First-principles data

Task: estimate the r2SCAN result for Ru7IrO16 (space group Immm).
Answer: density 7.62 g/cm³, energy above competing phases 0 meV/atom, cohesive energy 5.19 eV/atom and states at Fermi level 0.35 per eV per atom

Q: What does r2SCAN give for TiWB$_{2}$ (space group Amm2, orthorhombic)?
A: The density is 10.27 g/cm³, the energy above competing phases is 11 meV/atom, the cohesive energy is 7.08 eV/atom and the states at Fermi level is 0.18 per eV per atom.